monoclinic HfO2, Nb–vacancy complex (NbHf–VO), charge -1, spin 1, on the O site with 4 Hf at a mean 2.20 Å, about C1 symmetry, nucleus: O with 3 Hf at 2.14 to 2.17 Å and 1 Nb at 2.24 Å, 2.24 Å from the atom with the most spin
functional: HSE06
remark: the sign means little, as η is near 1
CQ(¹⁷O): 0.60 MHz
asymmetry parameter of the electric-field-gradient (EFG) tensor: 0.97